When Ni4MgGe (space group P-6m2) (at 10 GPa) is calculated with DFT-PBEsol, the cell volume per atom is 11.1 Å^3/atom.

We ran SevenNet-0 (machine-learned potential) on FeNi3B4 (space group Cm) and found that its ΔE_f is -0.30 eV per atom.

We ran r2SCAN+rVV10 on ScNbGe2F6 (space group Amm2) and found that its theoretical band gap is 0.00 eV.

When FeCoPtNi (space group Pmmm) (uniaxial [010] strain of +1%) is calculated with DFT (LDA), the cell volume per atom is 11.6 Å^3/atom.

We ran r2SCAN+D3(BJ) on ordered Na2Si0.5Ge0.5O3 (space group Cm) (pressure: 6 GPa) and found that its theoretical band gap is 4.16 eV.

When Ti4CoAlN2 (space group P-6m2) (pressure: 1.5 GPa) is calculated with DFT-PBEsol, the theoretical band gap is 0.00 eV.

When YAuO2 (space group P6_3/mmc) (+3% (0001) biaxial strain) is calculated with DFT (LDA), the ε_∞ (isotropic average) is 5.351, the n_avg (long-wavelength limit, mean over directions) is 2.313 and the linear birefringence (e-ray index minus o-ray index) is -0.059.

When ZrNb3N4 (space group R-3m) is calculated with PET-MAD-S 1.6 (machine-learned potential), the elastic tensor component C44 is 159.3 GPa, the ν_H is 0.338, the longitudinal sound velocity v_l (polycrystalline) is 6.679 km s⁻¹, the polycrystalline shear wave velocity is 3.307 km s⁻¹ and the Debye temperature (elastic) is 495.0 K.